Calculated properties

reaction Ru(Me-amd)2(CO)2(g) + 5 CH3CH2OH(g) → Ru(s) + 5 CH3CHO(g) + 2 CH2CO(g) + 2 N2(g) + 6 CH4(g), Me-amd: N,N'-dimethylacetamidinate by rev-vdW-DF2 (remark: this method missed its lab check, putting depositions too far uphill) -> electronic energy of reaction 2.36 eV, reaction free energy ΔG(T = 200 °C, pi = 1 bar for each gas) -5.02 eV, reaction free energy ΔG(T = 300 °C, pi = 1 bar for each gas) -6.32 eV, reaction free energy ΔG(T = 400 °C, pi = 1 bar for each gas) -7.60 eV